Simulation summary

interstitial H in amorphous SnO2, Fermi level at the conduction band minimum, against ½H2 by HSE (remark: a learned potential made the glass; not checked against measurements) => std. dev. of formation energy over sites, q = +1 0.29 eV, σ(E$_{form}$) over sites (q = -1, hydride only at q = -1) 0.58 eV
one H sitting in an O vacancy of amorphous In-W oxide having In:W = 5:1, Fermi level at the conduction band minimum, against ½O2 and ½H2 by HISS (remark: a learned potential made the glass; not checked against measurements; single trapped electrons weren't searched, and may be lower in hybrids; some of its traps are shallow in r2SCAN, and may ionise in a larger cell) => std. dev. of formation energy over sites, q = -1 0.47 eV
interstitial H in amorphous In-Ga-Mg oxide (In:Ga:Mg = 1:1:1), Fermi level at the conduction band minimum, against ½H2 by HISS (remark: a learned potential made the glass; not checked against measurements; some of its traps are shallow in r2SCAN, and may ionise in a larger cell) => std. dev. of formation energy over sites, q = -1 0.44 eV
H at an interstitial site in amorphous In-Sn-Zn oxide (In:Sn:Zn = 4:1:1 at. ratio), Fermi level at the conduction band minimum, against ½H2 by HSE (remark: a learned potential made the glass; not checked against measurements) => std. dev. of formation energy over sites, q = +1 0.26 eV, σ(E$_{form}$) over sites (q = -1, hydride only at q = -1) 0.34 eV
vacant O site in amorphous In–W oxide (In:W = 14:1), Fermi level at the conduction band minimum, against ½O2 by HISS (remark: a learned potential made the glass; not checked against measurements; single trapped electrons weren't searched, and may be lower in hybrids) => std. dev. of formation energy over sites, q = +2 0.52 eV
vacant O site in amorphous In–Hf oxide (In:Hf = 5:1), Fermi level at the conduction band minimum, against ½O2 by DD-PBE0 (remark: a learned potential made the glass; not checked against measurements) => std. dev. of formation energy over sites, q = +2 0.53 eV
vacant O site in amorphous In–Mg oxide (In:Mg = 5:1), Fermi level at the conduction band minimum, against ½O2 by r²SCAN (remark: a learned potential made the glass; not checked against measurements) => std. dev. of formation energy over sites, q = +2 0.70 eV
amorphous indium gallium oxide (In:Ga = 1:1 in atomic ratio) with interstitial chlorine, Fermi level at the conduction band minimum, against ½Cl2 by HSE (remark: a learned potential made the glass; not checked against measurements) => std. dev. of formation energy over sites, q = -1 0.30 eV
amorphous indium gallium oxide (In:Ga = 1:2 in atomic ratio) with interstitial oxygen, Fermi level at the conduction band minimum, against ½O2 by HISS (remark: a learned potential made the glass; not checked against measurements, and a related check on crystals missed) => std. dev. of formation energy over sites, q = -2 0.34 eV
O at an interstitial site in amorphous In-Ga-Zn oxide (In:Ga:Zn = 2:1:1 at. ratio), Fermi level at the conduction band minimum, against ½O2 by r²SCAN (remark: a learned potential made the glass; not checked against measurements, and a related check on crystals missed) => std. dev. of formation energy over sites, q = -2 0.35 eV
fluorine incorporated in place of oxygen in an amorphous Ga-Zn-O network (Ga-to-Zn ratio of 5 to 1), Fermi level at the conduction band minimum, against ½F2 and ½O2 by HISS (remark: a learned potential made the glass; not checked against measurements) => std. dev. of formation energy over sites, q = +1 0.41 eV, std. dev. of formation energy over sites, q = -1 0.42 eV
substitutional hydrogen on an oxygen site, H_O, in amorphous indium aluminum zinc oxide (In:Al:Zn = 3:1:2), Fermi level at the conduction band minimum, against ½O2 and ½H2 by HSE (remark: a learned potential made the glass; not checked against measurements; some of its traps are shallow in r2SCAN, and may ionise in a larger cell; at some sites another trap is over 1 eV lower) => std. dev. of formation energy over sites, q = -1 0.67 eV